Compound & Space group & System & Functional & Remark & net magnetization [Bohr magnetons per atom] & expt. \\
\hline
L12 TiCo$_{3}$ & Pm$\bar{3}$m & -1.2% biaxial strain in the (110) plane & DFT (PBEsol) & - & 0.11 & - \\
CsCl-type NiMn & - & - & LDA (VWN) & - & 2.16 & - \\
CoRh & Amm2 & - & DFT (PBEsol) & doubtful & 1.03 & - \\
TiCo4Ga & F-43m & - & LDA (VWN) & - & 0.35 & - \\
FeNbO$_{4}$ & F222 & - & SOGGA11-X & - & 0.00 & - \\
Gd3ScO & Pm-3m & at 6 GPa & PBEsol+SOC & not the ground state & 4.25 & - \\
SrTiSb & I4/mmm & on the lattice of SrScSb & DFT-LDA & - & 0.22 & - \\
Co$_{2}$Si & Fm$\bar{3}$m & - & DFT (PBEsol) & - & 0.17 & - \\
Ta$_{6}$Cr$_{2}$FeCo$_{3}$ & Immm & - & DFT (PBEsol) & - & 0.37 & - \\
Mg3Ti4Al & P4/mmm & on the lattice of Mg3Sc4Al & optB86b-vdW & - & 0.12 & - \\
Cu2Sb-type MnAlGe & P4/nmm & +1% uniaxial strain along [001] & r2SCAN+rVV10 & - & 0.79 & unstrained MnAlGe (Cu2Sb type, P4/nmm): saturation moment per atom 0.567 μB \\
rutile CrO2 & P42/mnm & - & DFT-LDA & not the ground state & 0.00 & saturation moment per atom 0.67 μB (rutile, 0 K) \\
PrGaSe$_{2}$ & Pm & - & HISS & - & 0.50 & - \\
BaCrSO & P21/m & - & r2SCAN meta-GGA & - & 0.00 & - \\
TiP & P$\bar{6}$m2 & - & DFT-LDA & - & 0.25 & - \\
CaMnBr$_{6}$ & C2 & - & DFT-LDA & - & 0.38 & - \\